Simulation summary

amorphous indium gallium zinc oxide with an atomic ratio of In:Ga:Zn = 1:4:1, O atom (bonded to 2 Ga and 1 Zn at 1.83 to 1.90 Å), quenched structure 6, no defects / LAK on r2SCAN geometries (remark: such values missed their lab check; a learned potential made the glass) / ¹⁷O quadrupole coupling C_Q (eQV_zz/h): 4.64 MHz
amorphous In-Zn-O with In:Zn = 2:1, O atom (bonded to 2 In and 2 Zn; 3.26 Å from the defect) at interstitial H (charge +1; as a hydroxyl; nearest metals Zn at 2.3 Å, Zn at 2.4 Å, In at 2.7 Å, Zn at 2.9 Å and In at 2.9 Å) / HSE06 on r2SCAN geometries (remark: such values missed their lab check; a learned potential made the glass) / ¹⁷O quadrupole coupling C_Q (eQV_zz/h): -1.83 MHz
amorphous indium gallium zinc oxide with an atomic ratio of In:Ga:Zn = 10:1:1, O atom (bonded to 3 In; 2.89 Å from the defect) at an O vacancy (charge +2; the missing O was bonded to 2 In and 1 Zn; nearest metals Zn at 1.9 Å, In at 2.2 Å, In at 2.3 Å, In at 3.2 Å and In at 3.5 Å) / r2SCAN (remark: such values missed their lab check; a learned potential made the glass) / ¹⁷O quadrupole coupling C_Q (eQV_zz/h): 2.69 MHz / asymmetry η_Q of the quadrupole coupling tensor: 0.60
amorphous In-Zn-O with In:Zn = 1:3, O atom (bonded to 1 In and 3 Zn; 3.58 Å from the defect) at interstitial H (charge -1; as a hydroxyl; nearest metals Zn at 2.4 Å, Zn at 2.9 Å, In at 2.9 Å, Zn at 2.9 Å and In at 3.0 Å) / HSE06 on r2SCAN geometries (remark: such values missed their lab check; a learned potential made the glass; it may ionize in a larger cell; metals trap two of the electrons, and in HSE06 such forms are almost never as stable as charge +1; includes a lasting rearrangement of the glass) / ¹⁷O quadrupole coupling C_Q (eQV_zz/h): 2.57 MHz
amorphous Ga-Zn-O with Ga:Zn = 1:2, O atom (bonded to 1 Ga and 3 Zn; 3.30 Å from the defect) at an O vacancy (charge +2; the missing O was bonded to 3 Zn; nearest metals Zn at 1.8 Å, Zn at 1.9 Å, Ga at 3.0 Å, Ga at 3.1 Å and Ga at 3.2 Å) / HSE06 on r2SCAN geometries (remark: such values missed their lab check; a learned potential made the glass; includes a lasting rearrangement of the glass) / ¹⁷O quadrupole coupling C_Q (eQV_zz/h): -2.00 MHz
low-density a-InGaZnO₄ (ρ = 5.53 g/cm³), O atom (bonded to 2 In and 1 Zn; 3.71 Å from the defect) at interstitial H (charge +1; as a hydroxyl; nearest metals In at 2.7 Å, In at 2.8 Å, In at 3.0 Å, Ga at 3.2 Å and Ga at 3.3 Å) / r2SCAN (remark: such values missed their lab check; a learned potential made the glass; includes a lasting rearrangement of the glass) / ¹⁷O quadrupole coupling C_Q (eQV_zz/h): 5.42 MHz / asymmetry η_Q of the quadrupole coupling tensor: 0.18
amorphous indium gallium zinc oxide with an atomic ratio of In:Ga:Zn = 3:2:1, O atom (bonded to 3 In and 1 Ga; 2.40 Å from the defect) at an O vacancy (charge 0; the missing O was bonded to 2 In, 1 Ga and 1 Zn; nearest metals Ga at 1.5 Å, In at 2.1 Å, In at 2.6 Å, Zn at 2.9 Å and Zn at 3.0 Å) / LAK on r2SCAN geometries (remark: such values missed their lab check; a learned potential made the glass) / ¹⁷O quadrupole coupling C_Q (eQV_zz/h): -2.13 MHz
amorphous indium gallium zinc oxide with an atomic ratio of In:Ga:Zn = 1:3:6, O atom (bonded to 4 Zn at 1.93 to 1.95 Å), quenched structure 6, no defects / LAK on r2SCAN geometries (remark: such values missed their lab check; a learned potential made the glass) / ¹⁷O quadrupole coupling C_Q (eQV_zz/h): -1.24 MHz
amorphous Ga-Zn-O with Ga:Zn = 1:1, O atom (bonded to 2 Ga and 1 Zn; 3.42 Å from the defect) at an O vacancy (charge 0; the missing O was bonded to 2 Ga and 1 Zn; nearest metals Ga at 1.5 Å, Ga at 1.7 Å, Zn at 2.5 Å, Ga at 3.5 Å and Ga at 3.8 Å) / LAK on r2SCAN geometries (remark: such values missed their lab check; a learned potential made the glass) / ¹⁷O quadrupole coupling C_Q (eQV_zz/h): 4.37 MHz
amorphous In-Ga oxide (In:Ga = 1:2), O atom (bonded to 3 Ga; 3.99 Å from the defect) at an O vacancy (charge +2; the missing O was bonded to 3 Ga; nearest metals Ga at 1.9 Å, Ga at 2.1 Å, Ga at 2.4 Å, Ga at 3.1 Å and In at 3.3 Å) / LAK on r2SCAN geometries (remark: such values missed their lab check; a learned potential made the glass) / ¹⁷O quadrupole coupling C_Q (eQV_zz/h): 5.71 MHz
Ga₂O₃ (amorphous), O atom (bonded to 3 Ga at 1.85 to 2.04 Å), quenched structure 8, no defects / r2SCAN with semicore states (remark: such values missed their lab check; a learned potential made the glass) / ¹⁷O quadrupole coupling C_Q (eQV_zz/h): 5.62 MHz
amorphous In-Ga-Zn oxide (In:Ga:Zn = 2:3:1), O atom (bonded to 2 In and 1 Ga; 3.24 Å from the defect) at an O vacancy (charge 0; the missing O was bonded to 1 In and 2 Ga; nearest metals Ga at 1.6 Å, In at 1.7 Å, Ga at 2.2 Å, Zn at 2.9 Å and In at 3.1 Å) / LAK on r2SCAN geometries (remark: such values missed their lab check; a learned potential made the glass) / ¹⁷O quadrupole coupling C_Q (eQV_zz/h): 4.65 MHz
amorphous In-Zn-O with In:Zn = 1:2, O atom (bonded to 2 In and 1 Zn at 1.89 to 2.09 Å), quenched structure 5, no defects / LAK on r2SCAN geometries (remark: such values missed their lab check; a learned potential made the glass) / ¹⁷O quadrupole coupling C_Q (eQV_zz/h): 4.28 MHz
amorphous In-Ga-Zn oxide (In:Ga:Zn = 3:1:1), O atom (bonded to 4 In at 2.15 to 2.26 Å), defect-free, quenched sample 7 / LAK on r2SCAN geometries (remark: such values missed their lab check; a learned potential made the glass) / ¹⁷O quadrupole coupling C_Q (eQV_zz/h): -1.75 MHz
amorphous In-Zn oxide (In:Zn = 1:5), O atom (bonded to 2 In and 1 Zn; 3.03 Å from the defect) at an O vacancy (charge 0; the missing O was bonded to 2 In and 2 Zn; nearest metals In at 1.2 Å, Zn at 2.0 Å, In at 2.5 Å, Zn at 2.7 Å and Zn at 3.6 Å) / HSE06 on r2SCAN geometries (remark: such values missed their lab check; a learned potential made the glass) / ¹⁷O quadrupole coupling C_Q (eQV_zz/h): 4.64 MHz
amorphous In-Ga oxide (In:Ga = 3:1), O atom (bonded to 4 In; 2.97 Å from the defect) at interstitial H (charge +1; as a hydroxyl; nearest metals Ga at 2.2 Å, In at 2.6 Å, In at 2.6 Å, In at 2.7 Å and In at 2.7 Å) / LAK on r2SCAN geometries (remark: such values missed their lab check; a learned potential made the glass) / ¹⁷O quadrupole coupling C_Q (eQV_zz/h): 2.04 MHz
amorphous indium gallium zinc oxide with an atomic ratio of In:Ga:Zn = 5:1:3, O atom (bonded to 3 In and 1 Zn; 2.79 Å from the defect) at interstitial H (charge +1; as a hydroxyl; nearest metals Zn at 2.3 Å, Zn at 2.4 Å, Zn at 2.6 Å, In at 2.8 Å and Zn at 3.0 Å) / r2SCAN (remark: such values missed their lab check; a learned potential made the glass) / ¹⁷O quadrupole coupling C_Q (eQV_zz/h): 1.80 MHz / asymmetry η_Q of the quadrupole coupling tensor: 0.52
amorphous In-Ga-Zn oxide (In:Ga:Zn = 2:1:3), O atom (bonded to 3 In and 1 Zn; 3.16 Å from the defect) at interstitial H (charge +1; as a hydroxyl; nearest metals Zn at 2.4 Å, Zn at 2.4 Å, In at 2.5 Å, In at 2.6 Å and In at 2.7 Å) / LAK on r2SCAN geometries (remark: such values missed their lab check; a learned potential made the glass) / ¹⁷O quadrupole coupling C_Q (eQV_zz/h): 2.38 MHz
amorphous In-Ga-Zn oxide (In:Ga:Zn = 2:1:1), O atom (bonded to 2 In and 2 Ga; 3.11 Å from the defect) at an O vacancy (charge +2; the missing O was bonded to 2 In, 1 Ga and 1 Zn; nearest metals In at 2.1 Å, Ga at 2.4 Å, In at 2.7 Å, Zn at 2.7 Å and In at 3.5 Å) / LAK on r2SCAN geometries (remark: such values missed their lab check; a learned potential made the glass) / ¹⁷O quadrupole coupling C_Q (eQV_zz/h): 3.24 MHz
amorphous In-Zn-O with In:Zn = 1:1, O atom (bonded to 2 In and 2 Zn; 3.20 Å from the defect) at interstitial H (charge -1; as a hydroxyl; nearest metals Zn at 2.5 Å, Zn at 2.6 Å, Zn at 2.7 Å, In at 2.9 Å and Zn at 3.2 Å) / r2SCAN (remark: such values missed their lab check; a learned potential made the glass; it may ionize in a larger cell; metals trap two of the electrons, and in HSE06 such forms are almost never as stable as charge +1) / ¹⁷O quadrupole coupling C_Q (eQV_zz/h): 2.50 MHz / asymmetry η_Q of the quadrupole coupling tensor: 0.64
amorphous In-Ga-O with In:Ga = 2:1, O atom (bonded to 2 In and 1 Ga; 2.80 Å from the defect) at interstitial H (charge -1; as H on metal; nearest metals In at 1.8 Å, In at 2.0 Å, Ga at 2.7 Å, In at 3.5 Å and In at 3.6 Å) / LAK on r2SCAN geometries (remark: such values missed their lab check; a learned potential made the glass; usually not the lowest form at this charge; includes a lasting rearrangement of the glass) / ¹⁷O quadrupole coupling C_Q (eQV_zz/h): 3.68 MHz
amorphous Ga-Zn-O with Ga:Zn = 2:1, O atom (bonded to 2 Ga and 1 Zn; 3.48 Å from the defect) at an O vacancy (charge 0; the missing O was bonded to 3 Ga; nearest metals Ga at 1.5 Å, Ga at 1.9 Å, Ga at 2.2 Å, Ga at 3.1 Å and Zn at 3.4 Å) / LAK on r2SCAN geometries (remark: such values missed their lab check; a learned potential made the glass; includes a lasting rearrangement of the glass; the sign means little, as η is near 1) / ¹⁷O quadrupole coupling C_Q (eQV_zz/h): 3.81 MHz
amorphous Ga-Zn oxide (Ga:Zn = 5:1), O atom (bonded to 3 Ga; 2.84 Å from the defect) at interstitial H (charge +1; as a hydroxyl; nearest metals Ga at 2.4 Å, Ga at 2.5 Å, Ga at 2.9 Å, Ga at 3.1 Å and Zn at 3.3 Å) / LAK on r2SCAN geometries (remark: such values missed their lab check; a learned potential made the glass) / ¹⁷O quadrupole coupling C_Q (eQV_zz/h): 5.20 MHz
amorphous In-Ga oxide (In:Ga = 1:5), O atom (bonded to 1 In and 2 Ga; 2.99 Å from the defect) at an O vacancy holding one H (charge +1; as H on metal; the missing O was bonded to 3 Ga; nearest metals Ga at 1.9 Å, Ga at 2.2 Å, Ga at 2.5 Å, Ga at 3.4 Å and Ga at 3.4 Å) / LAK on r2SCAN geometries (remark: such values missed their lab check; a learned potential made the glass; includes a lasting rearrangement of the glass; the sign means little, as η is near 1) / ¹⁷O quadrupole coupling C_Q (eQV_zz/h): 4.05 MHz